Computed values

Mo2GeB (P63/mmc) by r²SCAN => width of the hyperbolic frequency range 0.00 eV, mean imaginary dielectric constant ε₂ due to interband transitions at wavelengths of 800 to 2500 nm 20
Mg5Sn2Ge2 (Cmce) by r²SCAN => width of the hyperbolic frequency range 0.38 eV, mean imaginary dielectric constant ε₂ due to interband transitions at wavelengths of 800 to 2500 nm 31
AuBaBiPtSb (P2₁/m) by r2SCAN+rVV10 => width of the hyperbolic frequency range 0.00 eV, mean imaginary dielectric constant ε₂ due to interband transitions at wavelengths of 800 to 2500 nm 30
VWFe2 (P4/mmm) by r²SCAN => width of the hyperbolic frequency range 0.00 eV, mean imaginary dielectric constant ε₂ due to interband transitions at wavelengths of 800 to 2500 nm 48
CaIrP (I41md) by r²SCAN => width of the hyperbolic frequency range 0.00 eV, mean imaginary dielectric constant ε₂ due to interband transitions at wavelengths of 800 to 2500 nm 32
Au₂InNi₂ (P4/mbm) by r²SCAN => width of the hyperbolic frequency range 0.00 eV, mean imaginary dielectric constant ε₂ due to interband transitions at wavelengths of 800 to 2500 nm 38
Mg5Pd2Sn2 (Cmce) by r²SCAN => width of the hyperbolic frequency range 0.00 eV, mean imaginary dielectric constant ε₂ due to interband transitions at wavelengths of 800 to 2500 nm 55
Y6AgGa5 (Cmmm) by r²SCAN => width of the hyperbolic frequency range 0.00 eV, mean imaginary dielectric constant ε₂ due to interband transitions at wavelengths of 800 to 2500 nm 25
Ca2Ni3RuGe4 (P-4m2) by r²SCAN => width of the hyperbolic frequency range 0.00 eV, mean imaginary dielectric constant ε₂ due to interband transitions at wavelengths of 800 to 2500 nm 38
La2Pd2SnP (P-6m2) by r²SCAN => width of the hyperbolic frequency range 0.19 eV, mean imaginary dielectric constant ε₂ due to interband transitions at wavelengths of 800 to 2500 nm 22
BiPt₂Sc₂ (P4/mbm) by r²SCAN => width of the hyperbolic frequency range 0.00 eV, mean imaginary dielectric constant ε₂ due to interband transitions at wavelengths of 800 to 2500 nm 39
Rh₅TaZr₆ (Immm) by r²SCAN => width of the hyperbolic frequency range 0.00 eV, mean imaginary dielectric constant ε₂ due to interband transitions at wavelengths of 800 to 2500 nm 54
Y3Pd4Zn7 (C2/m) by r²SCAN => width of the hyperbolic frequency range 0.00 eV, mean imaginary dielectric constant ε₂ due to interband transitions at wavelengths of 800 to 2500 nm 49
GaMg₆Si₂ (Immm) by r²SCAN => width of the hyperbolic frequency range 0.00 eV, mean imaginary dielectric constant ε₂ due to interband transitions at wavelengths of 800 to 2500 nm 51
NiRhZn₃ (Cmcm) by r²SCAN => width of the hyperbolic frequency range 0.00 eV, mean imaginary dielectric constant ε₂ due to interband transitions at wavelengths of 800 to 2500 nm 37
Ba₂In₃MgZn₄ (P4̄m2) by r²SCAN => width of the hyperbolic frequency range 0.00 eV, mean imaginary dielectric constant ε₂ due to interband transitions at wavelengths of 800 to 2500 nm 27